First-principles data

1. Sc4HfCu in #123: DFT-PBEsol (remark: without LO-TO splitting) highest zone-center phonon frequency 204 cm-1
2. MgZnHg2S4 in #121, cell parameters taken from MgCdHg2S4: HISS (remark: without LO-TO splitting) highest zone-center phonon frequency 297 cm-1
3. CaScS2 in #123: DFT-PBEsol (remark: without LO-TO splitting) highest zone-center phonon frequency 353 cm-1
4. Na2TiTeO6 in #146, (0001) in-plane biaxial strain of -1.6%: DFT-PBEsol (remark: without LO-TO splitting) highest zone-center phonon frequency 689 cm-1
5. InAl4As2Sb3 in #8: DFT-PBEsol (remark: without LO-TO splitting) highest zone-center phonon frequency 340 cm-1
6. YCu2Al3 in P6/mmm: DFT-PBEsol (remark: without LO-TO splitting) highest zone-center phonon frequency 472 cm-1
7. InGaSeTe in #156, (0001) in-plane biaxial strain of -1.5%: r2SCAN+D3(BJ) (remark: without LO-TO splitting) highest zone-center phonon frequency 262 cm-1
8. ordered InP0.5As0.5 in #11: DFT-PBEsol (remark: without LO-TO splitting) highest zone-center phonon frequency 357 cm-1
9. Fe2CoGa in #216: DFT-HSE06 (remark: doubtful: the run may have ended in a false, metastable or unconverged electronic or spin state; without LO-TO splitting) highest zone-center phonon frequency 444 cm-1
10. SrAl2Te4 in #97, (001) in-plane biaxial strain of -0.75%: DFT-r2SCAN (remark: without LO-TO splitting) highest zone-center phonon frequency 352 cm-1
11. C2Ge7Si3 in P3m1: DFT-PBEsol (remark: without LO-TO splitting) highest zone-center phonon frequency 620 cm-1
12. HfZr4Au in #123: DFT-PBEsol (remark: without LO-TO splitting) highest zone-center phonon frequency 186 cm-1
13. CaMgAu2In2 in #164: PET-MAD-S 1.6 (machine-learned potential) (remark: without LO-TO splitting) highest zone-center phonon frequency 219 cm-1
14. Mg2Al2S3Te2 in #164, biaxially strained by -2.4% in the (0001) plane, cell otherwise fixed: r2SCAN+D3(BJ) (remark: without LO-TO splitting) highest zone-center phonon frequency 588 cm-1
15. KTlSeS in #46: DFT-r2SCAN (remark: without LO-TO splitting) highest zone-center phonon frequency 272 cm-1
16. Ba2Ga3Si in P6/mmm, -3% biaxial strain in the (11-20) plane: PET-OMat-S (machine-learned potential) (remark: without LO-TO splitting) highest zone-center phonon frequency 310 cm-1